Simulation summary

[learned potential, on a structure that it relaxed and DFT didn't] (210)-oriented NbSi surface in Pnma, slab: large: machine-learning force field (MLFF) adsorption energy ΔE_ads of H at a geometry relaxed only with the MLFF = 0.07 eV
[r²SCAN] Ni4GeAs in P21/m: shear modulus G = 20 GPa, elastic modulus = 58 GPa
[r2SCAN+U] VP2O6 in C2/c, neutral point defect v_V, V-rich: formation enthalpy = 3.1 eV
[r²SCAN] IrGeAs in Pmn21: cell volume per atom = 17 Å^3/atom
[vdW-DF-cx] Na2BaBi3TcO13 in P-3: ΔEf = -1.5 eV atom⁻¹
[r²SCAN] Ti10Sn2C9 in R-3m: shear modulus G = 136 GPa, elastic modulus = 330 GPa
[r²SCAN] LiPtAl2 in Fm-3m, point defect H_i: H binding energy (one added atom) = -0.93 eV, lattice volume expansion due to a single hydrogen interstitial = 4.8 Å^3, Δμ_tot of the cell upon incorporation of a single H atom = 0.00 μ_B
[r²SCAN] Ti5N4 in P-3m1: density ρ = 5.23 g/cm^3, energy relative to competing phases = 34 meV/atom, E_coh per atom = 6.52 eV atom⁻¹, Fermi-level density of states = 0.42 per eV per atom
[r2SCAN+rVV10] Zr3TiIn4Si6Te2 in Amm2: magnetization M = 0.0 μB/atom
[r²SCAN] Sc6Ni15Si7 in R3m: density ρ = 6.16 g/cm^3, energy relative to competing phases = 42 meV/atom, Fermi-level density of states = 0.67 per eV per atom
[a search for surface states (r2SCAN)] AgGaAl2P2S2 in Pmc21: calculated surface electronic gap from a semilocal exchange-correlation functional = 2.16 eV
[r2SCAN+U] ScIrMo2O8 in Immm: largest atomic magnetic moment = 0.60 μ_B, saturation magnetic polarisation Js = 0.00 T, magnetic energy difference ΔE = E_other − EFM (lowest-energy other order) = -15.7 meV per magnetic atom
[r²SCAN] Sn2GeO6 in P21/c: density ρ = 6.73 g/cm^3, energy relative to competing phases = 32 meV/atom, E_coh per atom = 4.83 eV atom⁻¹
[r²SCAN] ScB2C in P42/mbc: density ρ = 3.50 g/cm^3, energy relative to competing phases = 27 meV/atom, E_coh per atom = 6.64 eV atom⁻¹, Fermi-level density of states = 0.12 per eV per atom
[r2SCAN+U] Mg2NiMnO4 in P4/mmm: O₂ evolution overvoltage = 0.77 V, ΔG_O* − ΔG_OH* = 2.00 eV, OH adsorption free energy = 0.75 eV, distance of the descriptor ΔG(*O) − ΔG(*OH) from 1.6 eV = 0.40 eV
[r²SCAN] α-zirconium: density ρ = 6.45 g/cm^3, E_coh per atom = 5.68 eV atom⁻¹, Fermi-level density of states = 0.764 per eV per atom; vs lab value: density = 6.57 g/cm³ (hcp, 293 K), cohesive energy = 6.31 eV per atom (heat of atomization)
[r²SCAN] Pb7PdTi16O40 in Amm2, (011) surface: surface formation energy = 0.5 J m⁻²
[r2SCAN+rVV10] BaLaPdGe in Pmmn: magnetization M = 0.0 μB/atom
[r²SCAN] copper(I) hexafluoroarsenate (CuAsF6) in C2/m: magnetization M = 0.0 μB/atom
[r2SCAN+rVV10] Bi2Cd3OF10 in P1: ΔEf = -2.4 eV atom⁻¹
[r²SCAN] Ta3CdP2S2 in P-62m: shear modulus G = 42 GPa, elastic modulus = 110 GPa
[r2SCAN+rVV10] Li2MgBr4 in Fmmm: K0 = 28 GPa
[r2SCAN, from the Fermi surface] NbNi in R-3m: average Drude plasma frequency = 2.05 eV
[r2SCAN+rVV10] Cs2Hf2CP2 in I4/mmm: magnetization M = 0.0 μB/atom